Simulation summary

compound; space group; theory; remark; formation energy [eV per atom]
NaAgZn2F6; P4/mmm; r²SCAN; -; -2.4
Hf3VNi4; P4/mmm; HSE06; doubtful: it includes the strain energy of another functional's geometry; -0.3
Mg2MoO5; Cmcm; r²SCAN; -; -2.6
UPtGa5; P4/mmm; r²SCAN; -; -0.5